LaAuS2 (space group C2/m), (010) surface, 6.9 Å film by DFT-PBEsol → theoretical minimum direct energy gap 1.355 eV
HfTaW2Si2(110) surface (space group Fmm2), 6.5 Å thin film by DFT-HSE06 → theoretical E_g 0.00 eV
Hf2Pt3Ni3 (space group P6_3/mmc), Y replacing Hf (YHf) (site 2 of 2), substituted fraction x = 1/12 by SOGGA → substitutional energy 0.66 eV
K3YCl6 (space group R-3), neutral interstitial Cl (Cl_{i}), 30-atom supercell, referenced to the pure elements by DFT-HSE06 (remark: doubtful: it includes the strain energy of another functional's geometry) → formation energy E_f 0.92 eV
Mg2SnZnO4 (space group Pmm2), Al replacing Zn (AlZn), substituted fraction x = 1/4 by r²SCAN+D3(BJ) → unit cell dimension a 4.169 Å, b-axis lattice constant 6.932 Å, lattice parameter c 3.233 Å, mean dopant–neighbour distance over the 6 closest atoms 1.942 Å, ΔV_atom/V_atom -0.252 %
K2LiAlH6 (space group Fm-3m) by SevenNet-0+D3(BJ) (machine-learned potential) → bulk modulus B_0 37 GPa
Hf4ZnGaN2 (space group P-6m2), neutral Zn-site vacancy (VZn), 32-atom supercell by DFT-PBEsol → density of electronic states g(E) within roughly 0.4 eV on either side of the Fermi level 0.402 states/eV per atom
FePd6Al (space group P4/mmm), neutral antisite Al on the Fe sublattice (AlFe), 32-atom supercell, referenced to the pure elements by r²SCAN+rVV10 (remark: doubtful: it includes the strain energy of another functional's geometry) → formation energy E_f -1.83 eV
Li2MgZrSe4 (space group P2/m) by DFT-PBEsol → theoretical density 4.622 g/cc, mean nearest-neighbor separation 2.687 Å, unit cell dimension a 6.620 Å, b-axis lattice constant 3.829 Å, lattice parameter c 6.678 Å, angle between the a and c axes of the conventional cell 109.1 °
Ti2RuRh (space group Fm-3m), (110) surface, 10.8 Å film by vdW-DF3-opt1 → WF 4.61 eV
Na2US3 (space group C2/m), (010) surface, 11.9 Å film by DFT-PBEsol → mean nearest-neighbor separation 2.657 Å, slab thickness d between the centres of the outermost atoms 10.27 Å, shortest interatomic distance d_min 2.497 Å
stannite Cu2CdSnS4, Bi replacing Cu (BiCu), substituted fraction x = 1/8 by r²SCAN+SOC (remark: doubtful: it includes the strain energy of another functional's geometry) → substitutional energy 2.65 eV
Cd4HgS2Se3 (space group Cm), neutral Se-site vacancy (VSe) (next to 4 Cd), 30-atom supercell, referenced to the pure elements by PET-OMat-S (machine-learned potential) → formation energy E_f 2.69 eV
TiAu2Al (space group Fm-3m) by DFT-r2SCAN → theoretical E_g 0.00 eV
CsClF2 (space group C2/m) by DFT-PBEsol → electron effective mass 1.46 m_e
Y2Pt3Cu (space group P6_3/mmc), Ta replacing Y (TaY), substituted fraction x = 1/12 by DFT-r2SCAN → unit cell dimension a 5.475 Å, lattice parameter c 8.286 Å, mean dopant–neighbour distance over the 16 closest atoms 3.145 Å, ΔV_atom/V_atom -0.801 %
Ti8MnCu3 (space group P4/mmm) by DFT-r2SCAN → density of electronic states g(E) within roughly 0.4 eV on either side of the Fermi level 0.929 states/eV per atom
Ni6Zn2N(111) surface (space group Fm-3m), 8.3 Å thin film by DFT-HSE06 → WF 5.35 eV
BeTl2GeTe4 (space group I-42m) by HSEsol → theoretical minimum direct energy gap 0.865 eV, directionally averaged hole effective mass (harmonic mean) 0.497 m_e
PdGeTe (space group P213) by DFT-r2SCAN → unit cell dimension a 6.329 Å
BaSr4O5 (space group C2/m) by r²SCAN+D4 → V/N 17.9 Å³/atom
Cu2ZrTe3 (space group C2/m), P replacing Te (PTe) (next to 2 Cu and 2 Zr), substituted fraction x = 1/12 by DFT-HSE06 (remark: doubtful: it includes the strain energy of another functional's geometry) → substitutional energy 1.08 eV
NbV3O8 (space group Pm), neutral O vacancy (site 8 of 8), 24-atom cell, from the pure elements by DFT-PBEsol → formation energy E_f 4.86 eV
V4Cr3Ga (space group P4/mmm), neutral antisite Cr on the Ga sublattice (Cr_{Ga}), 32-atom supercell, referenced to the pure elements by DFT-r2SCAN → formation energy E_f 0.76 eV
ZrTeS4, Nb replacing Te (NbTe) in a sheet, substituted fraction x = 1/6 by DFT (LDA) → net spin magnetization integrated over the cell 0.999 μ_B, highest spin magnetic moment among all atomic sites 0.473 μ_B
PbMn2I6 (space group C2/m), atomically thin sheet, 2-layer by MS0 → ionization energy 6.05 eV
IrIn3 (space group Pnma), (110) surface, 13.9 Å film by r²SCAN+SOC (remark: doubtful: it includes the strain energy of another functional's geometry) → surface energy 0.89 J/m²
NiRh2O4 (space group I4_1/amd) by DFT-HSE06 → highest spin magnetic moment among all atomic sites 1.710 μ_B
ZnCdSn2As4 (space group I-4) by DFT-PBEsol → heat of formation -0.12 eV/atom
Hf3Cr3As2P (space group P-6) by MACE-MPA-0 (machine-learned potential) (remark: doubtful: it relaxed to a cell whose proportions differ from the given one's by over 8%) → V/N 15.3 Å³/atom
Zr5RuCo4 (space group P4/mmm), (110) surface, 9.0 Å film by HSEsol → density of electronic states g(E) within roughly 0.2 eV on either side of the Fermi level 0.503 states/eV per atom, spin polarisation in the vicinity of the Fermi level 4.97 %, highest spin magnetic moment among all atomic sites 1.738 μ_B
CaAuAgIn (space group F-43m) by SG4 → frequency of the lowest Γ-point optical mode (negative values denote imaginary frequencies) 63.89 cm⁻¹